Calculated properties

HoAgO2 in P63/mmc by r²SCAN → volume 16.2 Å³ per atom